Within r2SCAN+SOC, the (100) surface of WRhPt (Imm2) (5.5 Å film) is found to have a mean density of states in a window of roughly ±0.2 eV centred on EF of 0.753 states/eV per atom.
ZrAgAl (Cmcm, #63) was studied in DFT-HSE06, where its mean density of states in a window of roughly ±0.2 eV centred on EF equals 0.362 states/eV per atom.
Within DFT-r2SCAN, a Nb3Cu2(110) slab (I4/mmm, #139) (6.9-Å-thick slab) is found to have a mean density of states in a window of roughly ±0.2 eV centred on EF of 0.842 states/eV per atom.
Within DFT (LDA), the (110) surface of rock-salt SnAs (Fm-3m) (16.2 Å film) is found to have a mean density of states in a window of roughly ±0.2 eV centred on EF of 0.433 states/eV per atom.
a Ti4CoSn(101) slab (P4/mcc, #124) (6.0-Å-thick slab) was studied in DFT-r2SCAN, where its mean density of states in a window of roughly ±0.2 eV centred on EF equals 1.454 states/eV per atom.
Within DFT-r2SCAN, a RuPtNi2(110) slab (P4/mmm, #123) (7.4-Å-thick slab) is found to have a mean density of states in a window of roughly ±0.2 eV centred on EF of 1.406 states/eV per atom.
Within DFT (LDA), a CoCu2(001) slab (I4/mmm, #139) (5.5-Å-thick slab) is found to have a mean density of states in a window of roughly ±0.2 eV centred on EF of 0.933 states/eV per atom, a spin polarization near EF of -63.02 % and a largest on-site spin moment of 1.634 Bohr magnetons.
Within DFT-HSE06, the (110) surface of LaNiCu2 (P-1) (12.1 Å film) is found to have a mean density of states in a window of roughly ±0.2 eV centred on EF of 0.372 states/eV per atom.
The (10-10) surface of Hf2NbC3 (P-3m1) (8.4 Å film) was studied in r2SCAN+SOC (remark: doubtful: the average over energy may be far from the value at the Fermi level itself, and can even change the other way), where its mean density of states in a window of roughly ±0.2 eV centred on EF equals 0.286 states/eV per atom.
Within DFT-r2SCAN, Ti2NbIn (P4/mmm, #123) is found to have a mean density of states in a window of roughly ±0.2 eV centred on EF of 0.952 states/eV per atom and a mean carrier speed at the Fermi energy of 3.414 10⁵ m/s.
Within DFT-HSE06, a PtAuAg2(110) slab (Pmm2, #25) (6.9-Å-thick slab) is found to have a mean density of states in a window of roughly ±0.2 eV centred on EF of 0.266 states/eV per atom.
Within DFT-PBEsol, ZrTiCu (I4mm, #107) is found to have a mean density of states in a window of roughly ±0.2 eV centred on EF of 0.643 states/eV per atom and a mean carrier speed at the Fermi energy of 3.394 10⁵ m/s.